Computed values

Q: What does PBEsol on HSE06 geometries give for Cl on O's site next to a vacancy of O in alpha-Al2O3 in R-3c (charge 0, spin 1/2, about C1 symmetry, nucleus: Cl with 4 Al at 2.17 to 2.33 Å, part of the defect, 2.27 Å from the atom with the most spin) (remark: the isotropic part lacks core polarization; in a test radical the isotropic part was over 25% off the all-electron value)?
A: The Fermi contact term for ³⁵Cl is 16.8 MHz and the anisotropic HFCC b for ³⁵Cl (A∥ = a$_{iso}$ + 2b) is 0.91 MHz.